| compound | symmetry | case | method | remark | result |
|---|---|---|---|---|---|
| La₄S₃SeTe₃ | C2 | cell parameters taken from Y₄Te₃SeS₃ | DFT (r2SCAN) | without LO-TO splitting | highest optical phonon frequency at Γ 341 cm-1 |
| LaO₆SbZr | P312 | - | DFT (PBEsol) | doubtful | hole effective mass m_h* harmonically averaged over directions 2.129 m_e |
| NbSiZn₂ | P4/mmm | - | MS2 | doubtful: it includes the strain energy of another functional's geometry | formation energy -0.13 eV atom⁻¹ |
| Nb4Ag3 | P6/mmm | - | vdW-DF-cx | doubtful: it includes the strain energy of another functional's geometry | formation energy 0.32 eV atom⁻¹ |
| ordered Mg₀.₆Zn₀.₄O | I4/mmm | P = 12 GPa | DFT (r2SCAN) | - | average κ_L at 300 K 24.20 W/m·K; lattice thermal conductivity perpendicular to the c axis at 300 K 27.29 W/m·K; isotopically pure lattice thermal conductivity κ_pure at 300 K, averaged over x, y and z 25.20 W/m·K |
| CsHgRbTe | F4̄3m | - | hybrid DFT (HSE06) | - | volume per atom 44.0 Å³ per atom |
| Cd₂Ru | P4/mmm | cell parameters taken from RuIn₂ | DFT-LDA | doubtful | mean Fermi velocity ⟨v_F⟩ 4.329 10⁵ m/s |
| K₃SeTaTe₃ | R3m | uniaxial strain ε = +0.8% along [11̄00] | DFT (r2SCAN) | without LO-TO splitting | highest optical phonon frequency at Γ 281 cm-1 |